Crystal, System, Method, Remark, Result
"hydroxylated monoclinic HfO2(-111), with 2.3 terminal OH and 2.3 bridging OH per nm²", "Ta atom (bonded to 5 Cl, and to O of the surface) of intact adsorbed TaCl5, coverage 0.76 per nm²", r2SCAN+rVV10, a bond of the surface opens, smallest bonded Ta–Cl distance 2.32 Å; d_max(Ta–Cl) 2.53 Å; length of the Ta-O bond to the substrate 1.87 Å; height z (z = 0 at the top heavy atom of the adsorbate-free surface) 1.3 Å
"dried a-SiO2 with strained, exposed Si atoms and 1.4 free OH groups per nm²", "Ta atom (in Cl5Ta; bonded to 5 Cl, and to O of the surface) of reacted TaCl5 (inserted into a surface Si-O bond), at a coverage of 0.69/nm²", r2SCAN+rVV10, "one small patch, and a learned potential made the glass; the surface is metastable, as it has a lower form; other products may be lower", smallest bonded Ta–Cl distance 2.26 Å; d_max(Ta–Cl) 2.74 Å; length of the Ta-O bond to the substrate 1.92 Å; height z (z = 0 at the top heavy atom of the adsorbate-free surface) 0.0 Å
"OH/H-terminated Si(100)-(2×1) (one of each per dimer, all OH on the same side of the dimer row)", "Ta atom (bonded to 5 Cl, and to O of the surface) of intact adsorbed TaCl5, at a coverage of 0.85/nm²", r2SCAN+rVV10, -, smallest bonded Ta–Cl distance 2.27 Å; d_max(Ta–Cl) 2.38 Å; length of the Ta-O bond to the substrate 2.16 Å; height z (z = 0 at the top heavy atom of the adsorbate-free surface) 1.8 Å
pristine (010) facet of Pnma NiSi (smallest lattice constant b), "Ta atom (in Cl3Ta; bonded to 3 Cl, and to Si and 2 Ni of the surface) of reacted TaCl5 (split into Cl3Ta (on Ni and Si) and 2 × Cl (on Si)), at a coverage of 0.89/nm²", r2SCAN+rVV10, "the thin slab distorts; the surface is metastable, as it has a lower form; other products may be lower", smallest bonded Ta–Cl distance 2.28 Å; d_max(Ta–Cl) 2.36 Å; length of the Ta-Si bond to the substrate 2.46 Å; d_min(Ta_ads–Ni_surf) 2.51 Å; distance from Ta to the farthest surface Ni atom bonded to it 2.86 Å; height z (z = 0 at the top heavy atom of the adsorbate-free surface) 2.1 Å